crystal  symmetry  case  theory  volume [Å³ per atom]
BAl₂N₃  Cc, no. 9  -2% biaxial strain in the (100) plane  r2SCAN meta-GGA  8.5